{"compound": "bare AlN(101̄0) surface", "system": "surface Al atom (bonded to 3 N, and to F of the adsorbate; 0.1 Å above the adsorbate-free surface's top heavy atom; Al-N 1.84 to 1.91 Å, Al-adsorbate F 1.71 Å; one of 2 alike) beside reacted WF6 (split into F4W (on Al and N) and 2 × F (on Al)), coverage 1.08 × 10¹⁴ cm⁻²", "method": "HSE06 ΔSCF on r2SCAN+rVV10 geometries", "remark": "its lab check passed, but had no case like this; its calibration, in a metal, may not carry over; other products may be lower", "binding energy Eb of the aluminum 2p3/2 level with respect to the vacuum level of the surface without adsorbates (calibrated to one measured line) [eV]": 78.41}
{"compound": "adatom of Au on the Se face of free-standing Janus 2H-WSSe monolayer", "method": "r2SCAN+rVV10", "remark": "such values missed their lab check", "(1+/0) charge transition level above the VBM [eV]": -0.04, "(1+/0) charge transition level below the CBM [eV]": 1.89, "ε(+1/0) − E_vac [eV]": -5.71, "(0/1-) charge transition level above the VBM [eV]": 1.43, "(0/1-) charge transition level below the CBM [eV]": 0.42, "ε(0/-1) − E_vac [eV]": -4.24}
{"compound": "AlF* → Al* + F* on Mo(321)", "method": "harmonic transition-state theory on optB88-vdW//rev-vdW-DF2", "remark": "the same calculation in rev-vdW-DF2 missed its lab check on barriers", "log10 of the rate constant of the forward reaction in s⁻¹ at 200 °C": 7.5, "log10 of the rate constant of the forward reaction in s⁻¹ at 300 °C": 8.3, "log10 of the rate constant of the forward reaction in s⁻¹ at 400 °C": 8.9, "log10 of the reverse reaction rate per site in s⁻¹ at unit coverages and 300 °C": 7.4, "reactive sticking coefficient at 300 °C (log10)": 0.0}
{"compound": "Ge on Ta's site in amorphous Ta36Si14N50", "system": "mean over sites", "method": "PBEsol on r2SCAN geometries", "remark": "not checked against measurements; a learned potential made the glass; only 1 site gave a value; sites were chosen for an easy hop of the host's atom", "E_bind to an adjacent Ta vacancy (> 0 for attraction) [eV]": -0.03, "vacancy exchange barrier with a neighboring Ta vacancy [eV]": 0.81, "Ea(vacancy hop) − Ea(Ta self-hop), from barrier difference minus vacancy binding [eV]": -0.14}
{"compound": "reduced-density amorphous InGaZnO₄ (ρ = 4.75 g cm⁻³)", "system": "Zn atom (bonded to 4 O at 1.99 to 2.13 Å), melt-quench model no. 7, without defects", "method": "HSE06 on r2SCAN geometries", "remark": "such values missed their lab check; a learned potential made the glass; the sign means little, as η is near 1", "zinc-67 quadrupolar coupling C_Q [MHz]": -15.8}
{"compound": "intermediate in the gas-phase protonolysis reaction SiH₃N(CH₃)₂ + HI → SiH₃I + HN(CH₃)₂", "system": "singlet state, with the old Si-N and the new H-N as its only reacting bonds", "method": "ωB97X-D3(BJ)", "silicon–nitrogen distance for the bond that the reaction cleaves [Å]": 1.85, "Mayer bond order for the silicon–nitrogen bond that undergoes cleavage in the reaction": 0.80, "hydrogen–iodine distance for the bond that the reaction cleaves [Å]": 2.25, "Mayer bond order for the hydrogen–iodine bond that undergoes cleavage in the reaction": 0.33, "silicon–iodine distance for the bond that the reaction forms [Å]": 3.30, "bond order (Mayer) of the Si–I bond formed on going from reactants to products": 0.24}
{"compound": "monoclinic ordered Sc₀.₁₂₅Al₀.₈₇₅N", "space_group": "No. 8", "system": "point defect Zn_Sc, chemically ordered alloy", "method": "r2SCAN", "Bader charge of the Zn atom in charge state -1 [e]": 1.08}
{"compound": "5-layer stack of H-MoTe2 in AbA BcB AbA BcB AbA stacking", "system": "registry given bottom first, anions in caps", "method": "rev-vdW-DF2 with spin-orbit coupling", "remark": "not checked against measurements", "conduction band minimum at 0.63 of the way along Γ–K relative to the top vacuum level [eV]": -4.115, "fraction of the CBM state localized on layer 1 from the bottom [%]": 10, "fraction of the CBM state localized on layer 2 from the bottom [%]": 22, "fraction of the CBM state localized on layer 3 from the bottom [%]": 37, "fraction of the CBM state localized on layer 4 from the bottom [%]": 22, "fraction of the CBM state localized on layer 5 from the bottom [%]": 10}
{"compound": "interstitial H in a non-crystalline In-Ga-Zn mixed oxide (In:Ga:Zn = 1:2:1 by moles of metal)", "system": "N = 4 sites, environment 1 In + 1 Zn, mean", "method": "HSE06", "remark": "a learned potential made the glass; probably too shallow; leaves out levels buried in the valence band", "EKS(H, occupied) − EC at charge state -1 [eV]": -2.27}
{"compound": "gaseous AsCl3", "system": "name: arsenic trichloride", "method": "binary-encounter-Bethe (BEB) theory on Hartree-Fock orbitals with an ωB97M-V threshold", "remark": "not checked against measurements", "12 eV total electron ionisation (EI) cross-section [Å²]": 0.166, "15 eV total electron ionisation (EI) cross-section [Å²]": 1.36, "20 eV total electron ionisation (EI) cross-section [Å²]": 4.47, "30 eV total electron ionisation (EI) cross-section [Å²]": 8.56, "50 eV total electron ionisation (EI) cross-section [Å²]": 11.8, "70 eV total electron ionisation (EI) cross-section [Å²]": 12.3}
{"compound": "amorphous Si₃N₄ surface with 4.3 NH₂ and 4.3 NH groups per nm²", "system": "C atom (in CO; bonded to O, and to N and Si of the surface) of reacted CO (inserted into a surface Si-N bond), coverage 0.86 × 10¹⁴ cm⁻²", "method": "r2SCAN+rVV10", "remark": "one small patch, and a learned potential made the glass; the surface is metastable, as it has a lower form; other products may be lower", "d(C–O) [Å]": 1.23, "d(C–N_surf) [Å]": 1.37, "d(C–Si_surf) [Å]": 1.91, "height z (z = 0 at the top heavy atom of the adsorbate-free surface) [Å]": -0.5}
{"compound": "gaseous MoO2Cl2(NHMe2)⁺", "system": "doublet, in loosely held pieces, cation of: dichloro(dimethylamine)dioxomolybdenum", "method": "ωB97X-D3(BJ)", "ZPE [eV]": 2.755}
{"compound": "bixbyite In2O3", "space_group": "Ia-3", "system": "Ir on In's site, in its lowest form at each charge", "method": "r2SCAN", "remark": "not checked against measurements", "(1+/0) charge transition level above the VBM [eV]": 1.55, "pressure coefficient of ε(+1/0) − EV [meV/GPa]": -1, "linear pressure coefficient of E_CBM − ε(+1/0) [meV/GPa]": 35}
{"compound": "Si", "system": "Ge_Si-Clᵢ complex, charge +1, C1 symmetry, local vibrational mode: the only one, an asymmetric Si-Cl-Si stretch", "method": "PBEsol at r2SCAN's lattice", "remark": "may depend on the cell's size and k-points", "harmonic wavenumber [cm-1]": 517}
{"compound": "hydroxylated m-ZrO₂(1̄11) at a bridging OH coverage of 4.5 nm⁻²", "system": "surface Zr atom (bonded to 6 O, and to N of the adsorbate; 1.8 Å below the adsorbate-free surface's top heavy atom) beside intact adsorbed aniline, coverage 0.75 × 10¹⁴ cm⁻²", "method": "PBEsol ΔSCF on r2SCAN+rVV10 geometries", "remark": "its lab check passed, but had no case like this; its calibration, in a metal, may not carry over; a bond of the surface opens; less sure for a transition metal in a compound", "binding energy Eb of the zirconium 3d5/2 level with respect to the vacuum level of the surface without adsorbates (calibrated to one measured line) [eV]": 185.75}
{"compound": "NH₃ binding to [Mo(H₂O)₆]³⁺ in water (giving [Mo(NH₃)(H₂O)₅]³⁺ + H₂O)", "method": "LC-ωPBE-D3(BJ)/SMD//B3LYP-D4 with no outer waters", "remark": "the same calculation in ωB97M-V/SMD missed its lab check; the method's mean absolute error on like measurements is 8.8 log units", "log10 of the complex formation constant at 25 °C": 9.0}
{"compound": "zinc-blende CdS", "space_group": "F-43m", "system": "interstitial As", "method": "HSE06", "remark": "a lower state may be missing; the guest may have taken a host atom's site; this method missed its lab check", "(3+/1+) charge transition level above the VBM [eV]": 0.75, "(3+/1+) charge transition level below the CBM [eV]": 1.36, "(0/1-) charge transition level above the VBM [eV]": 1.97, "(0/1-) charge transition level below the CBM [eV]": 0.13}
{"compound": "Heusler Cu₂ScAl", "system": "monocrystalline with (110) top facet, current flow along [11̄0], zero surface specularity", "method": "r2SCAN + a Boltzmann size-effect model", "remark": "not checked against measurements; its bulk resistivity comes from a calculation that missed its lab check", "film resistivity ρ at t = 5 nm, T = 295 K [uOhm cm]": 29.1, "film resistivity ρ at t = 10 nm, T = 295 K [uOhm cm]": 21.7, "film resistivity ρ at t = 20 nm, T = 295 K [uOhm cm]": 17.5}
{"compound": "otherwise hydrogen-covered silicon (001)-(2×1) surface with a germanium top layer", "system": "reaction SiH2* → Si* + H2(g) (elimination from an adsorbed fragment; the group's H leaves with one of its own H atoms) bridging neighbouring atoms of two dimers in one row (Ge and Ge), surface cell area 2.36 nm²", "method": "HSE06-D3(BJ)//r2SCAN+rVV10", "remark": "not checked against measurements", "reaction energy with products at infinite separation [eV]": 1.24, "ΔE(ads. products), pre-desorption reaction energy [eV]": 1.21, "desorption energy of the gaseous product [eV]": 0.04}
{"compound": "phosphosilicate glass with one P to eight Si (modelled as Si32P4O74)", "system": "one Ne atom, at one cell's lowest site, centred 2.93 Å from the nearest atom of the undisturbed glass, closest contact Ne to O 2.94 Å", "method": "r2SCAN+rVV10", "remark": "not checked against measurements; the glass is a bond-switching model", "dissolution energy (referenced to the free gas, negative if favorable) [eV]": -0.16, "zero-point correction to the dissolution energy [eV]": 0.01}
{"compound": "Mo(NH₃)F* → Mo(NH₂)(HF)* on the Mo/N-terminated β-Mo₂N(001) surface", "method": "rev-vdW-DF2", "remark": "this method puts whole depositions too far uphill", "ΔEr (each adsorbed species calculated separately) [eV]": 0.98}
{"compound": "dried a-SiO₂ with strained, exposed Si sites and 1.4 free OH/nm²", "system": "reaction [C6H5N]H* + HfCl4 → [C6H5N]HfCl3* + HCl at a full inhibitor layer of aniline (bound by aniline → C6H6N* + H*; 1.4 per nm²), 1.45 nm² surface unit cell", "method": "r2SCAN+rVV10", "remark": "not checked against measurements; one patch of a glass that a learned potential made; the slab has a lower form", "reaction energy to the fully separated products, referenced to the separated reactants [eV]": 0.24}
{"compound": "antipolar orthorhombic Pbca HfO₂ with an aluminum cation fraction of 6.25% and a compensating oxygen-vacancy concentration of 1.56% of O sites", "system": "+3% biaxial strain relative to the polar phase's (111) plane, lowest-energy orientation for this phase, one Hf₃₀Al₂O₆₃ SQS cell", "method": "r2SCAN", "remark": "not checked against measurements", "E − E(monoclinic film) [meV per formula unit]": 60.6}
{"compound": "reaction Ru(CH3C(O)CHC(CH2)O)(acac)(CO)2* → Ru(acac)(CO)2* + CH3C(O)CHC(CH2)O* on Ru(0001) precovered with 15.7 Si per nm²", "system": "1.59 nm² cell, acac: acetylacetonate", "method": "harmonic transition-state theory on r2SCAN+rVV10//rev-vdW-DF2", "remark": "the same calculation in rev-vdW-DF2 missed its lab check on clean surfaces' barriers; the search may have missed a lower arrangement of the layer; the barrier may be far too high, as the top wasn't joined to the reactant; no saddle, as the path falls straight to the products; further bonds break past the saddle", "log10 of the reverse reaction rate per site in s⁻¹ at unit coverages and 300 °C": -10.2}